Within HSE06 on r2SCAN geometries, a Zn atom (bonded to 4 O; 3.82 Å from the defect) at interstitial H (charge -1; as a hydroxyl; nearest metals Zn at 2.2 Å, Zn at 2.3 Å, Zn at 2.4 Å, Zn at 2.4 Å and Zn at 2.5 Å) in a-InZnO (In:Zn = 1:5) (remark: such values missed their lab check; a learned potential made the glass; metals trap two of the electrons, and in HSE06 such forms are almost never as stable as charge +1; includes a lasting rearrangement of the glass) is found to have a ⁶⁷Zn quadrupolar coupling constant C_Q of 23.5 MHz.
A Zn atom (bonded to 3 O; to 4 O without the defect; 2.12 Å from the defect) at an O vacancy (charge +2; the missing O was bonded to 1 Ga and 2 Zn; nearest metals Zn at 2.1 Å, Zn at 2.1 Å, Ga at 2.5 Å, Zn at 2.9 Å and Zn at 3.3 Å) in a-GaZnO (Ga:Zn = 1:2) was studied in HSE06 on r2SCAN geometries (remark: such values missed their lab check; a learned potential made the glass; includes a lasting rearrangement of the glass), where its ⁶⁷Zn quadrupolar coupling constant C_Q equals 45.2 MHz.
Within r2SCAN meta-GGA, a Zn atom (bonded to 4 O; to 5 O without the defect; 3.28 Å from the defect) at an O vacancy with one H 2.3 Å away (charge -1; as H on metal; the missing O was bonded to 1 Ga and 3 Zn; the metals nearest to the vacant site are Ga at 1.5 Å, Zn at 1.7 Å, Zn at 1.7 Å, Zn at 2.6 Å and In at 3.4 Å) in amorphous In-Ga-Zn-O (In:Ga:Zn = 1:3:6) (remark: such values missed their lab check; a learned potential made the glass; metals trap two of the electrons, and in HSE06 such forms are almost never as stable as charge +1) is found to have a ⁶⁷Zn quadrupolar coupling constant C_Q of 46.2 MHz and a η (EFG) of 0.12.
Within HSE06 on r2SCAN geometries, a Zn atom (bonded to 5 O; to 4 O without the defect; 3.19 Å from the defect) at an O vacancy (charge +2; the missing O was bonded to 2 In and 2 Zn; nearest metals Zn at 1.7 Å, In at 2.2 Å, In at 2.3 Å, Zn at 2.9 Å and Zn at 3.2 Å) in a-InZnO (In:Zn = 1:2) (remark: such values missed their lab check; a learned potential made the glass; the sign means little, as η is near 1) is found to have a ⁶⁷Zn quadrupolar coupling constant C_Q of -14.3 MHz.
A Zn atom (bonded to 4 O; 3.48 Å from the defect) at an O vacancy (charge 0; the missing O was bonded to 3 In and 1 Zn; nearest metals Zn at 1.9 Å, In at 1.9 Å, In at 2.1 Å, In at 2.3 Å and Ga at 3.3 Å) in amorphous In-Ga-Zn oxide (In:Ga:Zn = 2:1:3) was studied in HSE06 on r2SCAN geometries (remark: such values missed their lab check; a learned potential made the glass), where its ⁶⁷Zn quadrupolar coupling constant C_Q equals 34.1 MHz.
A Zn atom (bonded to 4 O; 3.84 Å from the defect) at an O vacancy with one H 3.7 Å away (charge -1; as H on metal; the missing O was bonded to 1 In and 2 Zn; the metals nearest to the vacant site are Zn at 1.7 Å, In at 1.8 Å, Zn at 1.8 Å, Zn at 3.0 Å and In at 3.4 Å) in a-InZnO (In:Zn = 2:1) was studied in HSE06 on r2SCAN geometries (remark: such values missed their lab check; a learned potential made the glass; it may ionize in a larger cell; metals trap two of the electrons, and in HSE06 such forms are almost never as stable as charge +1), where its ⁶⁷Zn quadrupolar coupling constant C_Q equals -30.9 MHz.
A Zn atom (bonded to 5 O; 3.79 Å from the defect) at an O vacancy (charge 0; the missing O was bonded to 2 In, 1 Ga and 1 Zn; nearest metals In at 1.8 Å, Zn at 1.9 Å, In at 2.3 Å, Zn at 3.2 Å and Ga at 3.2 Å) in amorphous In-Ga-Zn oxide (In:Ga:Zn = 1:3:2) was studied in LAK on r2SCAN geometries (remark: such values missed their lab check; a learned potential made the glass; includes a lasting rearrangement of the glass), where its ⁶⁷Zn quadrupolar coupling constant C_Q equals 28.5 MHz.
A Zn atom (bonded to 4 O; 2.74 Å from the defect) at interstitial H (charge -1; as H on metal; nearest metals Ga at 1.6 Å, Zn at 2.7 Å, Ga at 3.1 Å, Ga at 3.2 Å and Zn at 3.3 Å) in amorphous In-Ga-Zn-O (In:Ga:Zn = 1:4:1) was studied in r2SCAN meta-GGA (remark: such values missed their lab check; a learned potential made the glass; usually not the lowest form at this charge), where its ⁶⁷Zn quadrupolar coupling constant C_Q equals 21.4 MHz and its η (EFG) equals 0.72.